When the reaction CoCp2* → Co(cyclo[CCHCHCHCH])(Cp)* + H* on Co(0001) is calculated with harmonic transition-state theory on rev-vdW-DF2 (remark: this method missed its lab check on barriers; it probably has a faster way to split), the log₁₀ of the forward rate constant k_f (s⁻¹) at 200 °C is 11.1, the log₁₀ of the forward rate constant k_f (s⁻¹) at 300 °C is 11.3, the log₁₀ of the forward rate constant k_f (s⁻¹) at 400 °C is 11.5, the log10 of the backward rate constant in site⁻¹ s⁻¹ at 300 °C and unit coverages is -3.5 and the log10 of the reaction probability per gas-surface collision at 300 °C is 0.0. We ran HSE06 on a vacancy on the oxygen sublattice next to hydrogen in an interstitial position in InGaZnO₄ (P2/m) (with its cations ordered, on the O site with 3 In + 1 Zn neighbours at a mean 2.12 Å, net spin 1 μB at charge +2 and 0 μB at charge +1, in a metastable form at charge +1) (remark: one charge is never the lowest (negative U); the pair isn't bound at some charges; such energies were too low in their lab check) and found that its vertical photoionization energy for electron emission from charge state +1 is 2.06 eV and its vertical emission energy for radiative hole capture at charge state +1 is 0.95 eV. We ran rev-vdW-DF2 on solid Ru(C12H27P)2(C3H5O3)2(CO)2 (C12H27P has SMILES CCCCP(CCCC)CCCC, C3H5O3 has SMILES COCC(=O)[O-]) (molecular crystal, space group C2/c, 2 formula units per primitive cell) and found that its mean Ru-C bond length is 1.865 Å, its mean Ru-O bond length is 2.104 Å, its mean Ru-P bond length is 2.403 Å, its closest intermolecular H···H contact is 2.14 Å, its shortest intermolecular O···H distance is 2.49 Å and its shortest intermolecular C···H distance is 2.80 Å. We ran harmonic transition-state theory on optB88-vdW//rev-vdW-DF2 on the elementary step CH₃NH* → CH₃* + NH* on θ-CuAl₂(001) with Al termination (remark: the same calculation in rev-vdW-DF2 missed its lab check on barriers) and found that its log₁₀ of the forward rate constant k_f (s⁻¹) at 200 °C is -3.6, its log₁₀ of the forward rate constant k_f (s⁻¹) at 300 °C is -0.5, its log₁₀ of the forward rate constant k_f (s⁻¹) at 400 °C is 1.7 and its log10 of the backward rate constant in site⁻¹ s⁻¹ at 300 °C and unit coverages is -11.1. When fcc Al Σ3(112)[11̄0] symmetrical tilt grain boundary with F solute (one solute atom per 0.78 nm²) is calculated with r²SCAN (remark: not checked against measurements), the surface segregation energy from a substitutional site in bulk Al, solute at its most stable site on either fracture surface (negative if bound) is -1.99 eV. We ran ωB97X-D3(BJ) on gaseous Ir(hfac) (name: (hexafluoroacetylacetonato)iridium) and found that its Ir(center)–O(ligand) distance is 1.909 Å and its angle O-Ir-O is 101 deg. When scandium-on-silicon-site plus silicon monovacancy pair in ScSi (Cmcm) is calculated with PBEsol (remark: the same calculation in r2SCAN missed its lab check on diffusion in compounds), the migration barrier along the a axis is 3.36 eV, the activation energy for diffusion along a (formation + migration), stoichiometric crystal at 300 °C is 8.55 eV, the activation energy for migration along [010] is 3.68 eV, the activation energy for diffusion along b (formation + migration), stoichiometric crystal at 300 °C is 8.87 eV, the c-axis migration barrier is 1.85 eV and the Q∥c (formation plus migration), stoichiometric crystal at 300 °C is 7.04 eV. We ran RPBE ΔSCF on r2SCAN+rVV10 geometries on a C atom (bonded to H, 2 C and Hf) of intact adsorbed HfCp(NMe2)3 on bare (110) face of RuAl (coverage 1.00 per nm²) (remark: not checked against measurements; partly dissociated, with a bond stretched by over 18%; at best metastable, as a reacted form is lower) and found that its core-level C 1s binding-energy shift (relative to C bonded to H, 2 C and Hf in gaseous HfCp(NMe2)3, after adding the adsorbate-free surface's work function) is -1.67 eV. When the second transition state for Ge–O bond cleavage by aqueous F⁻ in the GeO₂ cluster model GeCl₃-OGeH₃ (3 further explicit waters, etchant at 1 mol/L, associative path; at this point: Ge-O forms) is calculated with ωB97M-V/SMD//B3LYP-D4, the Ge(central)–O(leaving) Wiberg index is 0.72, the central Ge atomic charge (IAO) is 1.31 e, the IAO-derived partial atomic charge on the O being displaced is -0.90 e and the Ge-O Wiberg bond order (forming bond) is 0.05. When the aqueous Ti(OH)₃-OTi(OH)₃ + F⁻ reaction (Ti–O cleavage, TiO₂ cluster model) (3 further explicit waters, etchant at 1 mol/L, a path on which the metal first binds the new group) is calculated with LC-ωPBE-D3(BJ)/SMD//B3LYP-D4 (remark: this method missed its lab check; includes the metal's uptake of water; the metal may hold too few waters; forms with a further bridge, which can be much lower, were left out), the ΔG of the reactant complex vs. separated reactants (25 °C) is 13.5 kJ mol⁻¹, the Gibbs free energy of the first transition state (Ti-F bond formation) relative to the separated reactants at 25 °C is 28.4 kJ mol⁻¹, the G(intermediate) − G(separated reactants) at 25 °C (bond intact, new non-aqua ligand on the metal) is -7.9 kJ mol⁻¹, the G_rel(TS2) at 25 °C (Ti–O bond rupture, isolated reactants = 0) is 33.7 kJ mol⁻¹ and the ΔG(separated reactants → product complex) at 25 °C is 19.3 kJ mol⁻¹. When a surface Si atom (bonded to 3 N, and to Cl of the adsorbate; 0.3 Å below the adsorbate-free surface's top heavy atom) beside intact adsorbed HCl on bare β-Si3N4(0001) (coverage 0.67 per nm²) is calculated with r2SCAN on r2SCAN+rVV10 geometries (remark: the surface is metastable, as it has a lower form; at best metastable, as a reacted form is lower), the Si Bader charge (ground state) is 2.97 e and the final-state partial charge on Si from Bader analysis, including the charge of the core hole is 2.75 e. We ran DD-PBE0 on HSE06 geometries on tin at the silicon position in Si₂N₂O (Cmc2₁) (charge -1, spin 1/2, about C1 symmetry, nucleus: N with 2 Si at 1.66 Å and 1 Sn at 2.07 Å, 2.07 Å from the atom with the most spin) (remark: this charge is never the stable one) and found that its ¹⁴N isotropic hyperfine coupling constant is 55.0 MHz, its axial part b of the ¹⁴N hyperfine interaction (A∥ = a_iso + 2b) is 7.61 MHz, its ¹⁴N NQCC is -1.81 MHz and its atomic spin population (Voronoi partitioning) is 0.157 electrons. We ran RPBE on the Ru monomer on a monolayer of Ag strained pseudomorphically to Pt(111) (remark: the same calculation in r2SCAN+rVV10 missed its lab check on metal adatoms; the added element's arrangement is assumed) and found that its energy change on adsorbing an isolated atom on the surface (negative if bound) is -2.122 eV. We ran optB88-vdW//rev-vdW-DF2 on atomic O adsorbed on Ni-terminated δ-Ni2Si(100) (axes b < a < c) (remark: the same calculation in rev-vdW-DF2 missed its lab check) and found that its energy of formation from H₂O(g) and H₂(g) is -0.35 eV. We ran PBE0-D3(BJ)/SMD//B3LYP-D4 on Si–O hydrolysis (cluster: Si(OH)₃-OSiH₃, model for: SiO₂, reagent and solvent: water) (no further explicit waters, etchant at 1 mol/L, an alternative to the lowest path found, direct path with no adduct) (remark: this method missed its lab check) and found that its overall free-energy barrier ΔG‡ (25 °C, largest climb from the reactants or any earlier minimum) is 141.0 kJ mol⁻¹. When adsorbed Cu atom (Cu_ad) on free-standing monolayer 1T-SnS₂ is calculated with dielectric-dependent range-separated hybrid r2SCAN, the q at E_F = E_VBM + E_g/2 is 1 e, the highest thermodynamically stable charge state is 1 e and the minimum stable defect charge q_min is -1 e. When fluorine at the oxygen position next to a vacancy on the silicon sublattice in alpha-quartz SiO₂ (P3₂21) (charge 0, spin 1/2, about C1 symmetry, nucleus: Si with 4 O at 1.61 to 1.65 Å, 1.65 Å from the atom with the most spin) is calculated with HSE06, the atomic spin population (Voronoi partitioning) is -0.002 electrons, the l = 0 projected spin population in the atom's PAW sphere is -0.005 electrons, the integrated p spin density inside the atomic PAW sphere is -0.009 electrons and the N_d↑ − N_d↓ in the atom's PAW sphere is 0.006 electrons. When a slab of AlN(0001) passivated with NH₂ on ¾ of its uppermost Al atoms and NH₃ on the remaining ¼, after one-for-one replacement of NH₂ by Br to a coverage of 9.0 Br/nm² (1.00 nm² cell) is calculated with r2SCAN+rVV10 (remark: a rebuilt layer, which a real surface needn't reach; the polar slab has an unscreened field), the Q_Bader (mean, before modification) of surface Al that ends up bonded to 1 added Br is 2.50 e, the mean net atomic charge (Bader) after modification, surface Al with 1 added Br neighbours is 2.48 e, the mean Al–N back-bond length before modification, for back bonds that stay intact, surface Al bonded to 1 of the added Br is 1.898 Å and the mean interatomic distance along intact Al–N back bonds in the modified surface, for surface Al binding 1 added Br is 1.883 Å. When an F atom (bonded to B, and to Al of the surface) of intact adsorbed BF3 on bare α-Al₂O₃ (0001) substrate (coverage 0.73 per nm²) is calculated with PBEsol ΔSCF on r2SCAN+rVV10 geometries (remark: not checked against measurements; partly dissociated, with a bond stretched by over 18%), the F 1s binding energy shift relative to F bonded to B in gas-phase BF₃ is -2.84 eV. When the band of the rock of CH3 bonded to N (the 3rd highest in wavenumber of 3 such; 6 modes per cell) at the reacting site after the step Ge-H* + Hf(NMe2)4 → Ge-Hf(NMe2)3* + HNMe2 on Ge(100)-(2×1), with one H on each dimer atom (1.3 nm² cell) is calculated with r2SCAN+rVV10 (remark: the product may have lower forms), the harmonic vibrational frequency (intensity-weighted average) is 1082 cm^-1 and the harmonic vibrational frequency upon H-to-D isotopic substitution is 832 cm^-1. We ran PBEsol on Zr₅Sb₃Se (P6₃/mcm) (r2SCAN structure) and found that its average Fermi velocity is 3.53 ×10⁵ m/s. We ran r²SCAN on an O atom (bonded to 1 In and 2 Zn; to 1 In, 1 Ga and 2 Zn without the defect; 1.59 Å from the defect) at interstitial H (charge -1; as a hydroxyl; nearest metals Zn at 2.4 Å, In at 2.5 Å, Zn at 2.7 Å, Zn at 2.7 Å and In at 2.9 Å) in a-InGaZnO (In:Ga:Zn = 2:1:2) (remark: such values missed their lab check; a learned potential made the glass; metals trap two of the electrons, and in HSE06 such forms are almost never as stable as charge +1; includes a lasting rearrangement of the glass; the sign means little, as η is near 1) and found that its ¹⁷O quadrupole coupling C_Q (eQV_zz/h) is 2.84 MHz and its electric field gradient asymmetry parameter is 0.94. When the reaction [C5H14NSi]* + Hf(NMe2)4 → NMe2* + [C5H14NSi]Hf(NMe2)3* (Hf(NMe2)4 = tetrakis(dimethylamido)hafnium) at a full inhibitor layer of (dimethylamino)trimethylsilane (bound by SiMe3(NMe2) → SiC5H14N* + ½ H2; 1.9 per nm²) on clean Ru(0001) surface (1.57 nm² cell) is calculated with optB88-vdW//r2SCAN+rVV10 (remark: not checked against measurements), the adsorbed-product state energy with respect to the isolated reactants is 0.13 eV. When HfI4 adsorbed on a full inhibitor layer of (dimethylamino)trimethylsilane (bound by SiMe3(NMe2) + H* → SiC3H9* + C2H7N; 2.5 per nm²), less one molecule per cell, on OH-terminated amorphous HfO₂ (6.7 OH nm⁻²) (1.19 nm² cell) is calculated with transition-state theory on r2SCAN+rVV10 (remark: not checked against measurements; it binds more strongly between the inhibitors; one patch of a glass that a learned potential made; with estimated vibrations), the activation energy for molecular desorption from the Arrhenius equation at 250 °C is 1.32 eV, the log10 of the prefactor of molecular desorption in s⁻¹ at 250 °C is 19.2, the log10(k_des/s⁻¹) for molecular desorption at 150 °C is 3.5, the log10(k_des/s⁻¹) for molecular desorption at 250 °C is 6.5 and the log10(k_des/s⁻¹) for molecular desorption at 350 °C is 8.6. We ran HSE06 on vacant O site near the boundary between non-crystalline Hf₀.₅Zr₀.₅O₂ and non-crystalline SiO₂ (3.1 Å into the amorphous SiO2 from interface 1, at a site bonded to 2 Si) (remark: one site in one model; not converged with the cell's size; this method missed its lab check) and found that its (+2/0) charge transition level above the VBM of amorphous Hf₀.₅Zr₀.₅O₂ is 2.88 eV, its thermodynamic transition level (+2/0), energy below the conduction band minimum of amorphous Hf₀.₅Zr₀.₅O₂ is 2.43 eV, its (+2/0) charge transition level above the VBM of amorphous SiO₂ is 3.64 eV and its thermodynamic transition level (+2/0), energy below the conduction band minimum of amorphous SiO₂ is 3.84 eV. When diffusion of subsurface H toward the Co/Si-terminated CoSi(100) surface (the most weakly bound atom of an adsorbed layer of 10.3 H atoms/nm² (8 per cell), with the others left on the surface, from its most stable site up to 2.15 Å deep to that on the surface) is calculated with rev-vdW-DF2 (remark: not checked against measurements; metastable, as a structure with two adatoms bonded lies lower), the overall barrier height excluding zero-point energy is 0.02 eV. When a neutral K atom interacting with a neutral Te atom in vacuum (lowest electronic state found, relative to the separate atoms) is calculated with scalar-relativistic ωB97M-V (remark: not checked against measurements), the interaction energy at a separation of 0.25 Å is 10201.0 eV, the interaction energy at a separation of 0.3 Å is 6716.3 eV, the interaction energy at a separation of 0.35 Å is 4532.1 eV, the interaction energy at a separation of 0.4 Å is 3186.9 eV, the interaction energy at a separation of 0.45 Å is 2320.6 eV and the interaction energy at a separation of 0.5 Å is 1742.7 eV. We ran r2SCAN-D4//PBE0-D3(BJ) on the gas-phase reaction [La(nPr)3]2 → 2 La(nPr)3 (remark: not checked against measurements) and found that its Δ_dissH(298 K) is 172.8 kJ mol⁻¹. When the gas-phase reaction MgClBr → MgCl + Br is calculated with a collision-limit estimate on r2SCAN-D4//PBE0-D3(BJ) (remark: not checked against measurements), the log10 of the upper-bound first-order rate constant (s⁻¹) in the high-pressure limit at 200 °C is -27.5, the log10 of the upper-bound first-order rate constant (s⁻¹) in the high-pressure limit at 300 °C is -19.9 and the log10 of the upper-bound first-order rate constant (s⁻¹) in the high-pressure limit at 400 °C is -14.5. When a vacancy on the oxygen sublattice next to hydrogen in an interstitial position in HfSiO₄ (I4₁/amd) (in its lowest form at each charge) is calculated with HSE06 (remark: not checked against measurements), the change in defect formation energy at -1.5% volumetric strain under hydrostatic deformation, charge state -3, Fermi level at the VBM is 96 meV, the change in defect formation energy at +1.5% volumetric strain under hydrostatic deformation, charge state -3, Fermi level at the VBM is -133 meV, the change in defect formation energy at -2% biaxial strain in the (001) plane for charge state -3, with the Fermi level at the VBM is -36 meV, the change in defect formation energy at +2% biaxial strain in the (001) plane for charge state -3, with the Fermi level at the VBM is -169 meV, the strain-induced shift in formation energy for the lowest-energy defect orientation, uniaxial stress along [100], -1% strain, q = -3, E_F = E_VBM is -38 meV and the strain-induced shift in formation energy for the lowest-energy defect orientation, uniaxial stress along [100], +1% strain, q = -3, E_F = E_VBM is -59 meV. We ran rev-vdW-DF2 on the reaction Ti(CH3NCH2)* → Ti* + CH3NCH2* on Si/Ti-terminated Ti5Si3(0001) (remark: this method missed its lab check) and found that its intrinsic activation energy of the surface step, from the adsorbed reactant is 0.64 eV. When fluorine at the oxygen position next to hydrogen in an interstitial position in anatase TiO₂ (charge +2, C1 but nearly Cs symmetry, local vibrational mode: the highest of 2, mainly a stretch of O-H) is calculated with HSE06 at r2SCAN's lattice (remark: the defect's name may not fit its relaxed structure), the ν_harm is 3640 cm^-1.